Simulation summary

| compound | space group | functional | result |
|---|---|---|---|
| orthorhombic AgAu6Sn | Amm2 | r2SCAN | orbital-resolved DOS at E_F for Ag 4d (eV⁻¹ per Ag atom) 0.053; orbital-resolved DOS at E_F for Au 5d (eV⁻¹ per Au atom) 0.092; orbital-resolved DOS at E_F for Sn 5s (eV⁻¹ per Sn atom) 0.12; orbital-resolved DOS at E_F for Sn 5p (eV⁻¹ per Sn atom) 0.50 |
| tetragonal Sc3Se | I-4 | r2SCAN | mean Bader atomic volume of scandium 18.5 Å^3; mean Bader atomic volume of selenium 29.0 Å^3 |